First-principles data

- pristine tungsten (100) surface, one impact of a neutral 25 eV He atom, incident along the normal, on a line that passes 0.42 Å from W at the top and 1.76 Å from W 1.5 Å below the top, slab at 0 K: r2SCAN molecular dynamics (remark: not checked against measurements; one trajectory, not a mean) outgoing kinetic energy of the scattered helium projectile 23.54 eV, ratio of outgoing to incoming kinetic energy for scattered helium 94.2 %, final polar angle of the scattered He atom relative to the surface normal 53 degrees, He scattering angle on reflection (0 = undeflected) 127 degrees